{"compound": "hexagonal La-Co-Ni compound LaCo₃Ni₂", "space_group": "P6/mmm", "method": "r2SCAN", "root-mean-square Fermi speed ⟨v_F²⟩^(1/2) [10⁵ m/s]": 3.32, "squared plasma energy (ħω_p)² of the majority spin channel less that of the minority channel [eV²]": 3.7}
{"compound": "Mo2CoB4", "space_group": "Immm", "method": "r2SCAN", "root-mean-square Fermi speed ⟨v_F²⟩^(1/2) [10⁵ m/s]": 3.30}
{"compound": "Fe3PtN", "space_group": "Pm-3m", "method": "r2SCAN", "root-mean-square Fermi speed ⟨v_F²⟩^(1/2) [10⁵ m/s]": 3.25, "squared plasma energy (ħω_p)² of the majority spin channel less that of the minority channel [eV²]": -4.3}
{"compound": "rhombohedral Ba₄Pd₃Si₅ (barium palladium silicide)", "space_group": "R3", "method": "r2SCAN", "root-mean-square Fermi speed ⟨v_F²⟩^(1/2) [10⁵ m/s]": 2.92}